DFT results

crystal	symmetry	theory	theoretical density [g/cc]	E_compound − E_competing phases [meV/atom]
Ba1 Nb1 Se5 Zr1	P-1	r²SCAN	5.09	34